Simulation summary

ordered MgS0.5Te0.5 (P3m1) | BEEF-vdW | volume 28.6 Å³ per atom
CdI2-type vanadium(II) iodide, +3% strain along [1-100], no Poisson relaxation | MACE-MPA-0+D3(BJ) (machine-learned potential) (remark: without LO-TO splitting) | highest phonon wavenumber at q = 0 (without LO–TO splitting) 210 1/cm
CeSnO4 (P4/mmm) | PBEsol | theoretical band gap 0.59 eV
BaPbSO6 (P312) | r2SCAN+rVV10 | theoretical band gap 1.91 eV
Ag4TiGeS6 (P1) | r2SCAN+SOC | volume 22.4 Å³ per atom
ordered Hf0.5Zr0.5RhSb (R3m) | HSE06 | conduction-band effective mass 1.30 m_0
YMoN3 (Cmcm) | PET-OMAD-S (machine-learned potential) | bulk modulus K 152 GPa
ditungsten nitride (W2N) (P6_3/mmc), -0.8% (0001) biaxial strain | PET-OMAD-S (machine-learned potential) | volume 11.8 Å³ per atom